At the DFT-r2SCAN level, hexagonal BaIn(BO3)F2 (space group P63/m) shows a Ba root mean square displacement (1D RMSD) at 298 K of 0.103 Å, an In root mean square displacement (1D RMSD) at 298 K of 0.090 Å, a B root mean square displacement (1D RMSD) at 298 K of 0.091 Å, an O root mean square displacement (1D RMSD) at 298 K of 0.105 Å and a F root mean square displacement (1D RMSD) at 298 K of 0.133 Å.
According to r2SCAN+rVV10, tetragonal LiZnPSe4 (space group I-4) has a Li root mean square displacement (1D RMSD) at 298 K of 0.163 Å, a Zn root mean square displacement (1D RMSD) at 298 K of 0.131 Å, a P root mean square displacement (1D RMSD) at 298 K of 0.108 Å and a Se root mean square displacement (1D RMSD) at 298 K of 0.129 Å.
According to DFT-r2SCAN, monoclinic strontium dioxide (SrO2) (space group C2/c) has a Sr root mean square displacement (1D RMSD) at 298 K of 0.087 Å and an O root mean square displacement (1D RMSD) at 298 K of 0.102 Å.
At the DFT-r2SCAN level, orthorhombic La2HfSe5 (space group Pnma) shows a La root mean square displacement (1D RMSD) at 298 K of 0.091 Å, a Hf root mean square displacement (1D RMSD) at 298 K of 0.083 Å and a Se root mean square displacement (1D RMSD) at 298 K of 0.091 Å.
At the DFT-r2SCAN level, IrPTe (space group Pbca) shows an Ir root mean square displacement (1D RMSD) at 298 K of 0.052 Å, a P root mean square displacement (1D RMSD) at 298 K of 0.059 Å and a Te root mean square displacement (1D RMSD) at 298 K of 0.057 Å.
According to r2SCAN+rVV10, Ba2MgBi2 (space group Cmc21) has a Ba root mean square displacement (1D RMSD) at 298 K of 0.128 Å, a Mg root mean square displacement (1D RMSD) at 298 K of 0.128 Å and a Bi root mean square displacement (1D RMSD) at 298 K of 0.117 Å.
According to r2SCAN+U, triclinic K2Co(SeO4)2·2H2O (space group P-1) has a K root mean square displacement (1D RMSD) at 298 K of 0.145 Å, a Co root mean square displacement (1D RMSD) at 298 K of 0.102 Å, a H root mean square displacement (1D RMSD) at 298 K of 0.184 Å, a Se root mean square displacement (1D RMSD) at 298 K of 0.104 Å and an O root mean square displacement (1D RMSD) at 298 K of 0.136 Å.
At the r2SCAN+rVV10 level, IrAsS4 (space group C2/m) shows an Ir root mean square displacement (1D RMSD) at 298 K of 0.065 Å, an As root mean square displacement (1D RMSD) at 298 K of 0.079 Å and a S root mean square displacement (1D RMSD) at 298 K of 0.079 Å.
At the r2SCAN+rVV10 level, B1 barium monoselenide shows a Ba root mean square displacement (1D RMSD) at 298 K of 0.104 Å and a Se root mean square displacement (1D RMSD) at 298 K of 0.108 Å.
At the DFT-r2SCAN level, pyrite-type silicon diphosphide shows a Si root mean square displacement (1D RMSD) at 298 K of 0.070 Å and a P root mean square displacement (1D RMSD) at 298 K of 0.064 Å.
At the DFT-r2SCAN level, tetragonal FeAl2B2 (space group P4/mbm) shows a Fe root mean square displacement (1D RMSD) at 298 K of 0.058 Å, an Al root mean square displacement (1D RMSD) at 298 K of 0.063 Å and a B root mean square displacement (1D RMSD) at 298 K of 0.064 Å.
According to DFT-r2SCAN, orthorhombic silver aluminum disulfide (AgAlS2) (space group Pna21) has an Ag root mean square displacement (1D RMSD) at 298 K of 0.164 Å, an Al root mean square displacement (1D RMSD) at 298 K of 0.101 Å and a S root mean square displacement (1D RMSD) at 298 K of 0.111 Å.
According to r2SCAN+U, NiMnO2F2 (space group P2/c) has a Ni root mean square displacement (1D RMSD) at 298 K of 0.065 Å, a Mn root mean square displacement (1D RMSD) at 298 K of 0.057 Å, an O root mean square displacement (1D RMSD) at 298 K of 0.072 Å and a F root mean square displacement (1D RMSD) at 298 K of 0.082 Å.
According to r2SCAN+rVV10, Rb2SeCl6 (space group Fm-3m) has a Rb root mean square displacement (1D RMSD) at 298 K of 0.169 Å, a Se root mean square displacement (1D RMSD) at 298 K of 0.124 Å and a Cl root mean square displacement (1D RMSD) at 298 K of 0.161 Å.
According to DFT-r2SCAN, monoclinic EuSbO4 (space group P21/c) has a Eu root mean square displacement (1D RMSD) at 298 K of 0.067 Å, a Sb root mean square displacement (1D RMSD) at 298 K of 0.054 Å and an O root mean square displacement (1D RMSD) at 298 K of 0.080 Å.
At the DFT-r2SCAN level, CaSi2B2O8 (space group P-1) shows a Ca root mean square displacement (1D RMSD) at 298 K of 0.096 Å, a Si root mean square displacement (1D RMSD) at 298 K of 0.055 Å, a B root mean square displacement (1D RMSD) at 298 K of 0.061 Å and an O root mean square displacement (1D RMSD) at 298 K of 0.060 Å.
At the DFT-r2SCAN level, tetragonal MgGa2SnN4 (space group I-42m) shows a Mg root mean square displacement (1D RMSD) at 298 K of 0.070 Å, a Ga root mean square displacement (1D RMSD) at 298 K of 0.063 Å, a Sn root mean square displacement (1D RMSD) at 298 K of 0.061 Å and a N root mean square displacement (1D RMSD) at 298 K of 0.068 Å.
According to DFT-r2SCAN, orthorhombic neodymium scandium oxide (NdScO3) (space group Pnma) has a Nd root mean square displacement (1D RMSD) at 298 K of 0.069 Å, a Sc root mean square displacement (1D RMSD) at 298 K of 0.061 Å and an O root mean square displacement (1D RMSD) at 298 K of 0.080 Å.
According to DFT-r2SCAN, InAlTeO6 (space group P-31c) has an In root mean square displacement (1D RMSD) at 298 K of 0.061 Å, an Al root mean square displacement (1D RMSD) at 298 K of 0.061 Å, a Te root mean square displacement (1D RMSD) at 298 K of 0.050 Å and an O root mean square displacement (1D RMSD) at 298 K of 0.069 Å.
At the r2SCAN+U level, monoclinic CaVF5 (space group C2/c) shows a Ca root mean square displacement (1D RMSD) at 298 K of 0.087 Å, a V root mean square displacement (1D RMSD) at 298 K of 0.077 Å and a F root mean square displacement (1D RMSD) at 298 K of 0.141 Å.
According to DFT-r2SCAN, tetragonal Ca2Ge7O16 (space group P-4b2) has a Ca root mean square displacement (1D RMSD) at 298 K of 0.094 Å, a Ge root mean square displacement (1D RMSD) at 298 K of 0.068 Å and an O root mean square displacement (1D RMSD) at 298 K of 0.086 Å.
At the DFT-r2SCAN level, monoclinic Cu2TiS3 (space group C2/m) shows a Cu root mean square displacement (1D RMSD) at 298 K of 0.128 Å, a Ti root mean square displacement (1D RMSD) at 298 K of 0.091 Å and a S root mean square displacement (1D RMSD) at 298 K of 0.091 Å.
At the DFT-r2SCAN level, orthorhombic La3GaOS5 (space group Pnma) shows a La root mean square displacement (1D RMSD) at 298 K of 0.082 Å, a Ga root mean square displacement (1D RMSD) at 298 K of 0.088 Å, an O root mean square displacement (1D RMSD) at 298 K of 0.087 Å and a S root mean square displacement (1D RMSD) at 298 K of 0.093 Å.
At the r2SCAN+rVV10 level, C6H4HgN4S2 (space group C2/c) shows a Hg root mean square displacement (1D RMSD) at 298 K of 0.156 Å, a C root mean square displacement (1D RMSD) at 298 K of 0.166 Å, a N root mean square displacement (1D RMSD) at 298 K of 0.173 Å, a H root mean square displacement (1D RMSD) at 298 K of 0.242 Å and a S root mean square displacement (1D RMSD) at 298 K of 0.175 Å.
At the r2SCAN+rVV10 level, RbPrSe2 (space group R-3m) shows a Rb root mean square displacement (1D RMSD) at 298 K of 0.131 Å, a Pr root mean square displacement (1D RMSD) at 298 K of 0.097 Å and a Se root mean square displacement (1D RMSD) at 298 K of 0.101 Å.
According to DFT-r2SCAN, trigonal AlGeP (space group P3m1) has an Al root mean square displacement (1D RMSD) at 298 K of 0.085 Å, a Ge root mean square displacement (1D RMSD) at 298 K of 0.082 Å and a P root mean square displacement (1D RMSD) at 298 K of 0.080 Å.
According to DFT-r2SCAN, L10-ordered FeAu has a Fe root mean square displacement (1D RMSD) at 298 K of 0.089 Å and an Au root mean square displacement (1D RMSD) at 298 K of 0.082 Å.
At the DFT-r2SCAN level, MgRh2SnO6 (space group R3) shows a Mg root mean square displacement (1D RMSD) at 298 K of 0.069 Å, a Rh root mean square displacement (1D RMSD) at 298 K of 0.051 Å, a Sn root mean square displacement (1D RMSD) at 298 K of 0.056 Å and an O root mean square displacement (1D RMSD) at 298 K of 0.066 Å.
According to r2SCAN+U, trigonal Ga4V2O9 (space group P-3c1) has a Ga root mean square displacement (1D RMSD) at 298 K of 0.064 Å, a V root mean square displacement (1D RMSD) at 298 K of 0.061 Å and an O root mean square displacement (1D RMSD) at 298 K of 0.072 Å.
According to DFT-r2SCAN, Cs2SO4 (space group Pnma) has a Cs root mean square displacement (1D RMSD) at 298 K of 0.144 Å, a S root mean square displacement (1D RMSD) at 298 K of 0.120 Å and an O root mean square displacement (1D RMSD) at 298 K of 0.159 Å.
At the DFT-r2SCAN level, monoclinic GdGaGe2O7 (space group P21/c) shows a Gd root mean square displacement (1D RMSD) at 298 K of 0.068 Å, a Ga root mean square displacement (1D RMSD) at 298 K of 0.067 Å, a Ge root mean square displacement (1D RMSD) at 298 K of 0.064 Å and an O root mean square displacement (1D RMSD) at 298 K of 0.088 Å.
According to DFT-r2SCAN, rhombohedral BaZn2(AsO4)2 (space group R-3) has a Ba root mean square displacement (1D RMSD) at 298 K of 0.109 Å, a Zn root mean square displacement (1D RMSD) at 298 K of 0.089 Å, an As root mean square displacement (1D RMSD) at 298 K of 0.074 Å and an O root mean square displacement (1D RMSD) at 298 K of 0.097 Å.